Calculated properties

| Crystal | Symmetry | Case | Functional | Remark | Result | experimental value |
|---|---|---|---|---|---|---|
| 1T-tin disulfide | - | -0.8% biaxial strain in the (10-10) plane | HSE06+D3 | - | atomic volume 23.0 Å³ per atom | - |
| LuO2ScYb6 | Fm-3m | - | MACE-MPA-0 (machine-learned potential) | - | bulk modulus 44 GPa | - |
| Ca3Sn2Zn | P4/mmm | - | HSE06 | without LO-TO splitting | ω_max(Γ) 186 cm⁻¹ | - |
| Mg2NiZn3 | R-3m | - | PET-OMat-S (machine-learned potential) | without LO-TO splitting | ω_max(Γ) 294 cm⁻¹ | - |
| Cu2HgSSeSnTe2 | Cm | - | r2SCAN | without LO-TO splitting | ω_max(Γ) 289 cm⁻¹ | - |
| 1T-HfS2 | P-3m1 | - | PET-OMat-S+D3(BJ) (machine-learned potential) | - | mean phonon thermal conductivity κ_ph at a temperature of 300 K 11.17 W/m·K; lattice thermal conductivity perpendicular to the c axis at 300 K 15.26 W/m·K; lattice thermal conductivity parallel to c (300 K) 3.003 W/m·K; Tr(κ_L)/3 at 300 K with zero isotopic mass variance 11.25 W/m·K | - |
| GaN2Y | P-4m2 | - | PET-OMAD-S (machine-learned potential) | - | E_f -0.93 eV per atom | - |
| IrNiPtTi | Pmmm | - | MACE-MPA-0 (machine-learned potential) | - | bulk modulus 254 GPa | - |
| B2 InRh | - | - | BEEF-vdW | without LO-TO splitting | ω_max(Γ) 164 cm⁻¹ | - |
| Cu3S3SeV | R3m | - | PBEsol | - | elastic constant C13 33.70 GPa; elastic constant C33 76.72 GPa; elastic constant C44 34.23 GPa; Voigt-Reuss-Hill Poisson ratio ν_VRH 0.258; longitudinal sound speed in the polycrystalline material 4.332 km/s; transverse acoustic velocity v_T in polycrystalline form 2.476 km/s | - |
| GaSn2 | C2/m | - | PET-OMat-S (machine-learned potential) | - | lowest q = 0 optical phonon frequency ν_opt (minus sign if imaginary) 17.93 cm⁻¹ | - |
| Cd2S3Se2Zn3 | R3m | - | Hartree-Fock | without LO-TO splitting | ω_max(Γ) 331 cm⁻¹ | - |
| hexagonal chromium disilicide | - | -3% biaxial strain in the (0001) plane, other dimensions held | DD-r2SCANH | - | calculated bandgap energy 0.91 eV | unstrained CrSi2 (P6222): band gap 0.3 eV (approximate value) |
| TiTa2Ru | Immm | - | PET-MAD-S 1.6 (machine-learned potential) | - | atomic volume 16.4 Å³ per atom | - |
| HfMoGe | Pnma | +1% biaxial strain in the (010) plane | SevenNet-0 (machine-learned potential) | - | energy difference ΔE with respect to the unstrained lattice 1.040 meV atom⁻¹; direction-averaged in-plane stress σ_ip (positive for tension) 0.978 GPa | - |
| PtGe3S4Se2Te2 | P1 | - | rVV10 | doubtful: the gap is so narrow that the bands may be crossed or inverted | calculated E_g^dir 0.235 eV | - |
| BrSbSr2 | R-3m | - | PET-OMAD-S (machine-learned potential) | - | lowest q = 0 optical phonon frequency ν_opt (minus sign if imaginary) 58.62 cm⁻¹ | - |
| AlAu3Zn2 | Cmmm | at 7.5 GPa | PET-OMat-S (machine-learned potential) | without LO-TO splitting | ω_max(Γ) 268 cm⁻¹ | - |
| ordered MgSe0.5Te0.5 | P4/mmm | - | WC | doubtful | harmonic mean of the directional hole effective masses 0.314 m_e | - |
| C2In2LaN | P-3m1 | - | HSE06 | - | calculated bandgap energy 0.00 eV | - |
| BrFrI2Rb2 | Cm | - | HSE06 | - | calculated E_g^dir 4.651 eV | - |
| GeHf2SiTa2 | P4mm | - | r2SCAN | without LO-TO splitting | ω_max(Γ) 386 cm⁻¹ | - |
| Be3Se5TeZn3 | Cm | - | PBEsol | doubtful: it relaxed to a cell whose proportions differ from the given one's by over 8% | total (electronic + ionic) dielectric constant 9.5 | - |
| Cs2PdH3Cl | Amm2 | - | HSE06 | - | calculated E_g^dir 3.574 eV | - |